Task: estimate the r2SCAN result for a neutral Br interstitial in Br6Cs2MnSr in P-3m1 (30-atom cell, from the pure elements).
Answer: E_f -0.01 eV